{"formula": "(1 1 0)-oriented ordered CdSnSb₁.₅P₀.₅ surface", "sg": "C2", "case": "Sb-terminated, with Cd beneath", "xc": "r²SCAN+rVV10", "work function φ [eV]": 4.11}
{"formula": "(1 0 -2)-oriented SrSbAs surface", "sg": "P2₁/m", "case": "Sb-terminated, with Sr beneath", "xc": "r²SCAN+rVV10", "work function φ [eV]": 3.75}
{"formula": "(11-20)-oriented Pd₃Te₂ surface", "sg": "R32", "case": "terminated by half a plane of Pd, with 2 Te beneath", "xc": "DFT (r2SCAN)", "work function φ [eV]": 4.52}
{"formula": "(1 0 1)-oriented Ti₂OF₅ surface", "sg": "I4/mmm", "case": "terminated by half a plane of F, with Ti beneath", "xc": "DFT (r2SCAN)", "work function φ [eV]": 5.58}
{"formula": "(1 1 0)-oriented FeBe₅ surface", "sg": "F-43m", "case": "terminated by half a plane of Be, with FeBe₃ beneath", "xc": "DFT (r2SCAN)", "work function φ [eV]": 4.48}
{"formula": "Nb6SbTe", "sg": "Pm-3", "case": "(100) surface, ending in Nb over Nb2Sb", "xc": "DFT (r2SCAN)", "work function φ [eV]": 3.68}
{"formula": "(0 0 1)-oriented Bi₃RhO₇ surface", "sg": "C222₁", "case": "Bi₂O₃-terminated, with 2 O beneath", "xc": "DFT (r2SCAN)", "work function φ [eV]": 4.65}
{"formula": "Mn3Fe2Si3", "sg": "P63/mcm", "case": "(0001) surface, ending in 2 Fe over Mn3Si3", "xc": "DFT (r2SCAN)", "work function φ [eV]": 4.01}